Calculated properties

At the r²SCAN+rVV10//rev-vdW-DF2 level, cyclo[C(CHC)CHCHCHCH] adsorbed on Rh(111) precovered with 3.0 I per nm² (1.01 nm² cell) (remark: the same calculation in rev-vdW-DF2 missed its lab check on clean surfaces; the slab's lower magnetic state isn't used) shows an E_f (vs. CH₄(g), H₂(g)) of 7.20 eV and a coverage-induced change in adsorption energy from the clean surface (positive if weaker) of 0.47 eV.
According to DD-PBE0, interstitial oxygen in amorphous InGaZnO₄ (at a site where it rests at charge 0 as a peroxide ion, with O bonded to Ga at 1.95 Å, Ga at 2.16 Å, and O bonded to Zn at 1.99 Å, Ga at 2.03 Å, Fermi level at the conduction band minimum, against ½O2) (remark: a learned potential made the glass; not checked against measurements, and a related check on crystals missed; one site in one model) has a formation energy in charge state 0 of 0.43 eV.
At the r²SCAN+rVV10//rev-vdW-DF2 level, the CC(CF₃)O adsorbate on Ir(111) (remark: the same calculation in rev-vdW-DF2 missed its lab check) shows a reaction energy of formation from gaseous CH₄, H₂O, HF and H₂ of 5.34 eV.
At the DD-PBE0 level, interstitial O in amorphous Ga2O3 (at a site where it rests at charge 0 as a peroxide ion, with O bonded to Ga at 1.97 Å, Ga at 2.01 Å, and O bonded to Ga at 1.88 Å, Ga at 2.12 Å, Fermi level at the conduction band minimum, against ½O2) (remark: a learned potential made the glass; not checked against measurements, and a related check on crystals missed; a single hole may be bound too weakly; one site in one model) shows a formation energy in charge state -1 of -0.79 eV.
At the r²SCAN+rVV10//rev-vdW-DF2 level, CHCCHC/θ-CuAl₂(001) (Al-terminated) (remark: the same calculation in rev-vdW-DF2 missed its lab check; the surface itself rearranges) shows an E_f (vs. CH₄(g), H₂(g)) of 6.53 eV.
According to HISS, an O vacancy near the interface of amorphous ZrO2 on amorphous Al2O3 (0.5 Å into the amorphous Al2O3 from interface 2, at a site bonded to 2 Al + 1 Zr, Fermi level at the VBM of amorphous ZrO2, against O2 molecules) (remark: one site in one model; not checked against measurements) has a defect formation energy in charge state +1 of 2.13 eV and a defect formation energy in charge state 0 of 5.82 eV.
At the HSE06 level, interstitial H near the interface of nitrided SiO2 on the polar faces of 4H-SiC (1.0 Å into the amorphous SiO2 from interface 2, the C face, (000-1), of 4H-SiC against nitrided SiO2, bonded to 1 O at charge +1, bonded to 1 O at charge -1, Fermi level at the VBM of 4H-SiC, against H2 molecules) (remark: one site in one model; the H stays a proton, with its electrons on the stack's own atoms; not checked against measurements) shows a defect formation energy in charge state 0 of -0.15 eV and a defect formation energy in charge state -1 of 1.24 eV.
According to r²SCAN+rVV10//rev-vdW-DF2, N-precovered Mo(110) (7.1 N per nm²) with adsorbed MoCl₂ (1.12 nm² cell) (remark: the same calculation in rev-vdW-DF2 missed its lab check on clean surfaces; the layer rearranges into a higher form than its reference, and a lower one may exist) has a formation energy, ΔE_form, using solid Mo, HCl gas and H₂ gas as references of -2.32 eV and a coverage-induced change in adsorption energy from the clean surface (positive if weaker) of 0.77 eV.
According to DD-PBE0, a hole-induced peroxide defect in amorphous In₂O₃ (self-trapped holes, net charge +2) (on atoms within a few Å of an O site at the top of the valence band, originally bonded to In at 2.06 Å, In at 2.10 Å, In at 2.12 Å, Fermi level at the conduction band minimum, against the perfect film) (remark: a learned potential made the glass; not checked against measurements, and a related check on crystals missed; one site in one model; includes a lasting rearrangement of the glass) has a formation energy in charge state +2 of 2.60 eV.
At the r²SCAN+rVV10//rev-vdW-DF2 level, Ta(N(CH3)2)2 adsorbed on N-terminated ε-TaN(10-11) (remark: the same calculation in rev-vdW-DF2 missed its lab check) shows a formation energy taking Ta(s), CH₄(g), NH₃(g) and H₂(g) as the reference states of 1.39 eV.
At the optB88-vdW//rev-vdW-DF2 level, SiBrN(CH3)2 adsorbed on Si-terminated ZrSi2(021) (axes c < a < b) (remark: the same calculation in rev-vdW-DF2 missed its lab check) shows a formation energy against CH₄(g), NH₃(g), SiH₄(g), HBr(g) and H₂(g) of -0.57 eV.
According to DD-PBE0, substitutional N at the O site in a-InGaZnO with In:Ga:Zn = 5:1:6 (at an O site originally bonded to Zn at 1.99 Å, In at 2.05 Å, Zn at 2.12 Å, In at 2.31 Å, Fermi level at the conduction band minimum, against ½N2 and ½O2) (remark: a learned potential made the glass; not checked against measurements, and a related check on crystals missed; one site in one model) has a formation energy in charge state +1 of 5.93 eV and a formation energy in charge state -1 of 4.10 eV.
According to DD-PBE0, the F_O defect in a-Ga-Zn-O (Ga/Zn = 1/5) (at an O site originally bonded to Zn at 1.93 Å, Zn at 1.95 Å, Zn at 1.95 Å, Zn at 2.02 Å, Fermi level at the conduction band minimum, against ½F2 and ½O2) (remark: a learned potential made the glass; not checked against measurements; one site in one model; the ion has left its site, so it's more like an interstitial near a neutral vacancy) has a formation energy in charge state -1 of -0.20 eV.
According to optB88-vdW//rev-vdW-DF2, CHCN adsorbed on W(110) (remark: the same calculation in rev-vdW-DF2 missed its lab check) has a formation energy referenced to gas-phase CH₄, NH₃ and H₂ of 1.56 eV.
According to r²SCAN+rVV10//rev-vdW-DF2, AlH(CH₃O) adsorbed on the (110) facet of Al₃Ta with Al as the terminating layer (remark: the same calculation in rev-vdW-DF2 missed its lab check) has a formation energy taking Al(s), CH₄(g), H₂O(g) and H₂(g) as the reference states of -0.62 eV.
According to RPBE//rev-vdW-DF2, the HCOO adsorbate on Cu(111) (remark: the same calculation in rev-vdW-DF2 missed its lab check) has a formation energy referenced to gas-phase H₂O, CH₄ and H₂ of 2.17 eV.
At the RPBE//rev-vdW-DF2 level, CH₃N(CH₃)CHCH(CH₃)O on the mixed nickel/silicon-terminated NiSi (111) surface (remark: the same calculation in rev-vdW-DF2 missed its lab check) shows a reaction energy of formation from gaseous CH₄, H₂O, NH₃ and H₂ of 5.36 eV.
According to HISS, F at an interstitial site in amorphous In-Ga-Zn oxide (In:Ga:Zn = 2:1:3 at. ratio) (at a site where it rests at charge -1 as a fluoride ion, with F bonded to Zn at 1.94 Å, In at 2.35 Å, Fermi level at the conduction band minimum, against ½F2) (remark: a learned potential made the glass; not checked against measurements; one site in one model) has a formation energy in charge state -1 of -3.44 eV.
At the r²SCAN level, substitutional F at the O site in a-InGaZnO with In:Ga:Zn = 3:2:1 (at an O site originally bonded to Ga at 1.85 Å, Ga at 1.97 Å, In at 2.25 Å, In at 2.63 Å, Fermi level at the conduction band minimum, against ½F2 and ½O2) (remark: a learned potential made the glass; not checked against measurements; one site in one model) shows a formation energy in charge state +1 of -0.59 eV.
According to HSE06, near-interfacial V_O in an amorphous Al₂O₃/InGaZnO₄ bilayer, both layers amorphous (0.4 Å into the amorphous Al2O3 from interface 2, at a site bonded to 2 Al + 2 In, Fermi level at the VBM of amorphous InGaZnO4, against O2 molecules) (remark: one site in one model; not checked against measurements) has a defect formation energy in charge state +1 of 2.40 eV and a defect formation energy in charge state 0 of 4.89 eV.
At the HISS level, one added water molecule (whole or as two hydroxyls) in amorphous In-Ga oxide (In:Ga = 1:2) (at a site beside a void where it rests at charge 0 as two hydroxyls, with O bonded to In at 2.12 Å, In at 2.17 Å, and O bonded to Ga at 1.93 Å, In at 2.19 Å, Fermi level at the conduction band minimum, against water vapour) (remark: a learned potential made the glass; not checked against measurements, and a related check on crystals missed; without dispersion; one site in one model) shows a formation energy in charge state 0 of -0.97 eV.
At the RPBE//rev-vdW-DF2 level, Ru(CH3C(O)CC(CH3)O)(acac)2 adsorbed on Ru/Si-terminated CsCl-type RuSi(110) (acac: acetylacetonate) (remark: the same calculation in rev-vdW-DF2 missed its lab check) shows a formation energy taking Ru(s), CH₄(g), H₂O(g) and H₂(g) as the reference states of 21.18 eV.
According to r²SCAN+rVV10//rev-vdW-DF2, Ru(101̄5) with adsorbed cyclo-C(C)CCHCHCHCH (remark: the same calculation in rev-vdW-DF2 missed its lab check) has an E_f (vs. CH₄(g), H₂(g)) of 6.28 eV.
At the r²SCAN+rVV10//rev-vdW-DF2 level, CH₃C(C)CH₃ adsorbed on the (101̄2) facet of TaSi₂ with Si as the terminating layer (remark: the same calculation in rev-vdW-DF2 missed its lab check) shows an E_f (vs. CH₄(g), H₂(g)) of 3.31 eV.